r²SCAN with a full core hole run on amorphous 1:2:1 indium-gallium-zinc oxide, O atom (neighbours Zn at 1.95 Å (which has 4 O), Ga at 1.95 Å (5 O), Ga at 2.02 Å (5 O), Zn at 2.03 Å (4 O)), undefected host, quenched structure no. 8, broadening width 1 eV, energies corrected to reproduce the experimental peak in ZnO (remark: such values missed their lab check; a learned potential made the glass) finished: rising-edge energy at 0.25 Mb in the O K-edge absorption spectrum = 532.90 eV, center of gravity of the O K-edge absorption from 528 to 548 eV = 538.80 eV, oxygen K-edge absorption peak energy (1st of 4 peaks) = 534.5 eV, O K-edge NEXAFS peak energy (2nd peak out of 4) = 536.4 eV, energy of the 3rd of 4 peaks in the O K-edge XAS spectrum = 540.7 eV, oxygen K-edge absorption peak energy (4th of 4 peaks) = 545.1 eV
optB88-vdW//rev-vdW-DF2 run on the reaction Rh(C2H4)2(acac)* → Rh(C2H4)2* + acac* on Rh(111) precovered with 1.3 acac per nm², 1.57 nm² cell, acac: acetylacetonate (remark: the same calculation in rev-vdW-DF2 missed its lab check on clean surfaces' barriers; any barrier to entering the layer is left out) finished: ETS relative to the gas-phase reactant = -1.86 eV
DFT-HSE06 run on La on Al's site in a stack of amorphous Al2O3 between Ru(0001) electrodes, 4.1 Å from the electrode's outer plane at interface 1, in the amorphous Al2O3, at a site bonded to 5 O, 10.5×10¹³ per cm² (remark: one site in one model; the defect moves or rebonds away from this site; run without spin) finished: defect-induced gain in Bader electrons of the electrode = 0.03, shortest bond distance from the La atom, to a neighboring O = 2.270 angstrom, Bader charge of the La atom = 2.22 e
RPBE run on Ni3Al (Pm-3m), L12 structure, in tension along [100], other stresses relaxed (remark: past the first instability in PBEsol) finished: true stress σ at a tensile strain of 12.5% = 17.4 GPa, true stress σ at a tensile strain of 15% = 20.4 GPa, true stress σ at a tensile strain of 17.5% = 23.2 GPa, true stress σ at a tensile strain of 20% = 25.7 GPa, true stress σ at a tensile strain of 22.5% = 27.8 GPa, true stress σ at a tensile strain of 25% = 29.7 GPa
DFT-r2SCAN run on hexagonal GaN, P-for-N substitution adjacent to a F-for-N substitution, charge +2, Cs symmetry, atom: the defect's F, with 4 Ga as neighbours finished: largest wavenumber from the one-atom partial Hessian (rest of the lattice frozen) = 265 cm-1, Einstein wavenumber along the intermediate principal axis (all other atoms fixed) = 227 cm-1, single-atom vibrational frequency in the softest direction with all other atoms frozen = 206 cm-1
r²SCAN+rVV10 run on one H2O molecule on free-standing monolayer 1H-MoS2 with a hole of one ring (three Mo and three S columns), at the maximum of the minimum-energy path through the sheet (remark: the gas bonds to the opening on its way, and may stay there; the molecule can also react with the sheet) finished: adsorbate harmonic frequency with the sheet frozen (7th highest mode) = 170 cm-1, ν_imag along the path (sheet atoms frozen) = 270 cm-1
DFT-r2SCAN run on amorphous 3:2:1 indium-gallium-zinc oxide, O atom (bonded to 2 In and 1 Ga; to 2 In, 1 Ga and 1 Zn without the defect; 2.65 Å from the defect) at an O vacancy holding one H (charge -1; as H on metal; the missing O was bonded to 1 In, 1 Ga and 1 Zn; nearest metals In at 1.7 Å, Ga at 1.8 Å, Ga at 2.7 Å, Ga at 3.1 Å and In at 3.7 Å) (remark: not checked against measurements; a learned potential made the glass; metals trap two of the electrons, and in HSE06 such forms are almost never as stable as charge +1; includes a lasting rearrangement of the glass; without the cell's charged background, about 0.2 eV higher per unit of positive charge; with the core hole its sign may differ) finished: O 1s binding energy shift in the initial-state approximation, relative to the O mean in the pristine film = -0.54 eV, initial-state contribution to the O 1s binding energy shift, referenced to the same atom with no defect present = -0.56 eV
DFT-HSE06 run on oxygen vacancy near the a-HfO2/a-InGaZn4O7 interface, in the amorphous InGaZn4O7, 1.8 Å away from interface 1 (remark: one site in one model; one charge is only metastable; the glass itself may hold the carrier; a lower structure may be missing; this method missed its lab check) finished: E(+2/0) − EV, with EV of amorphous InGaZn4O7 = 3.08 eV
rev-vdW-DF2 run on (CH3)3CNH2 adsorbed on Mo(110) precovered with 10.7 F per nm², 1.12 nm² cell (remark: this method missed its lab check on clean surfaces; the layer rearranges into a higher form than its reference, and a lower one may exist; the layer has a lower arrangement that the search missed) finished: adsorption energy (negative values indicate binding) = -1.56 eV, weakening of adsorption relative to the clean surface (positive if weaker) = -0.22 eV
r²SCAN+rVV10//rev-vdW-DF2 run on cleavage of AlCl3* into AlCl2* + Cl* on a RuAl(100) slab terminated by Al and pre-covered by 2.5 acac per nm², 1.61 nm² cell, acac: acetylacetonate (remark: the same calculation in rev-vdW-DF2 missed its lab check on clean surfaces' barriers; the saddle has no imaginary mode on a rigid slab) finished: energy barrier for the surface reaction from the adsorbed initial state = 0.94 eV
RPBE//rev-vdW-DF2 run on HCOO adsorbed on Ir(100), cell cross-section 1.19 nm^2 (remark: at best metastable in rev-vdW-DF2; a forced packing, past saturation) finished: adsorbate formation energy, averaged over all adsorbates at 11.8/nm², with respect to H2O(g), CH4(g) and H2(g) = 3.56 eV
rev-vdW-DF2 run on α-cristobalite SiO2(101) with 4.9 single silanols per nm², band of the antisymmetric Al-O stretch of OH bonded to Al (one mode per cell) at the reacting site before the step Al-O-H* + HfCl4 → Al-O-HfCl3* + HCl (earlier: AlMe3 monomer binds at O-H and loses Me as CH4, then H2O replaces the grafted group's Me with OH, releasing CH4 (twice)), 1.6 nm² cell finished: average bond length for the stretching mode = 1.736 angstrom
detailed balance with unit sticking on r²SCAN+rVV10//rev-vdW-DF2 run on adsorbed SiH3OCH3 on the silicon-terminated (210) surface of HfSi (indexed with b < c < a) (remark: the same calculation in rev-vdW-DF2 missed its lab check on binding energies) finished: log₁₀ of the desorption rate coefficient in s⁻¹ at 200 °C = -0.9, log₁₀ of the desorption rate coefficient in s⁻¹ at 300 °C = 2.3, log₁₀ of the desorption rate coefficient in s⁻¹ at 400 °C = 4.5
DD-RSH-CAM run on zinc-blende BP, Ti-for-B substitution finished: nearest-neighbour Ti–P distance, charge state -1 = 2.24 angstrom, off-center displacement of Ti (charge state -1) = 1.48 angstrom
r²SCAN-D4/SMD//B3LYP-D4 with 12 explicit outer waters run on solution-phase equilibrium [Au(C2O4)(H2O)2]⁺ ⇄ [Au(C2O4)(OH)(H2O)] + H⁺ (solvent: water), ligand, in any protonation state: oxalate (remark: the same calculation in ωB97M-V/SMD missed its lab check; the method's mean absolute error on like measurements is 2.6 log units) finished: pKa value at 25 °C = -2.5
HSE06 on r²SCAN geometries run on a-GaZnO (Ga:Zn = 1:5), O atom (bonded to 1 Ga and 2 Zn; 3.03 Å from the defect) at interstitial H (charge +1; as a hydroxyl; nearest metals Zn at 2.4 Å, Zn at 2.4 Å, Zn at 2.5 Å, Zn at 2.5 Å and Zn at 2.7 Å) (remark: such values missed their lab check; a learned potential made the glass; the sign means little, as η is near 1) finished: ¹⁷O NMR quadrupolar coupling parameter C_Q = -4.53 MHz
DFT-r2SCAN run on diffusion of Hf along the Σ11 (113)[1-10] symmetric tilt GB in fcc Cu (remark: this method missed its lab check) finished: energy penalty for substitutional occupancy by Hf relative to its most stable state there = 0.00 eV, energy of the Hf–vacancy pair on the Cu lattice sites above the Hf ground-state configuration there = 0.17 eV
DFT-HSE06 run on alpha-Al2O3 (R-3c), Hf on Al's site next to Y on Al's site, charge 0, spin 1/2, about C3 symmetry, nucleus: Hf with 6 O at 2.04 to 2.14 Å, part of the defect and with the most spin finished: ∫(ρ↑ − ρ↓) dV over the atom's Voronoi cell = 0.521 electrons, integrated s spin density inside the atomic PAW sphere = 0.005 electrons, p contribution to the site's PAW-sphere spin magnetisation = 0.003 electrons, d-orbital spin population in the atom's PAW sphere = 0.492 electrons
r²SCAN+rVV10 run on Mo(CO)6 adsorbed on a bare In0.5Ga0.5As(110) slab, non-dissociative adsorption, θ = 0.69 nm⁻² (remark: the alloy is an ordered stand-in) finished: distortion energy of the surface on adsorption = 0.00 eV, deformation energy of the adsorbate = 0.01 eV, interaction term of the adsorption energy, with adsorbate and surface in their deformed geometries = -0.59 eV, nonlocal correlation contribution to the adsorption energy (dispersion) = -0.37 eV
harmonic transition-state theory on RPBE//rev-vdW-DF2 run on reaction Ni(tmeda)Cl2* + Si* → Ni(tmeda)Cl* + SiCl* on Ni/Si-terminated NiSi(010) (axes b < a < c), tmeda: tetramethylethylenediamine (remark: may include a sideways shift of the top layer, which this method favours; only an estimate, as no saddle converged; further bonds break past the saddle) finished: log10 of the reverse rate coefficient in s⁻¹ per surface site at 300 °C, for unit coverages of the reacting species = 4.1
RPBE//rev-vdW-DF2 run on SiBrI3* → SiBrI2* + I* on the Mo/Si-terminated (110) surface of tetragonal MoSi2 (remark: the barrier may be too low, as DFT didn't follow the whole path) finished: energy barrier for the surface reaction from the adsorbed initial state = 0.29 eV, ETS relative to the gas-phase reactant = -1.17 eV
HSE06 at r²SCAN's lattice run on magnesium oxide MgO (Fm-3m), B-for-Mg substitution adjacent to an Al-for-Mg substitution, charge +1, Cs symmetry, local vibrational mode: the 2nd highest of 3 (remark: its lab check passed, but had no case like this) finished: harmonic wavenumber ν̃ = 800 cm-1
DFT-HSE06 run on hafnium zirconium oxide HfZrO4 (Pc), Y-for-Hf substitution adjacent to a N-for-O substitution, polar orthorhombic phase, Hf and Zr in alternate (001) planes, charge +3, spin 1/2, on the O site with 2 Hf and 1 Zr at a mean 2.11 Å, about C1 symmetry, nucleus: Y with 7 O at 2.09 to 2.77 Å and 1 N at 2.34 Å, part of the defect, 2.34 Å from the atom with the most spin (remark: the isotropic part lacks core polarization) finished: ⁸⁹Y Fermi contact coupling a_iso = -3.63 MHz, anisotropic ⁸⁹Y hyperfine parameter b (A∥ = a + 2b) = -3.18 MHz
DFT-r2SCAN run on O vacancy near the interface of SiO2 on Si3N4 (model 2), interface 1, depth 2.2 Å into a-SiO2, 2 silicon neighbors (remark: one site in one model; one charge is only metastable; the same calculation in HSE06 missed its lab check) finished: E(+2/+1) − EV, with EV of amorphous Si3N4 = -0.32 eV, E(+2/0) − EV, with EV of amorphous Si3N4 = -0.48 eV, E(+1/0) − EV, with EV of amorphous Si3N4 = -0.64 eV